Simulation summary

W-Ta-Mo compound W4Ta3Mo (Pm) | r²SCAN | mean distance from Mo to its 12 nearest neighbours: 2.953 Å | mean distance from Ta to its 12 nearest neighbours: 2.901 Å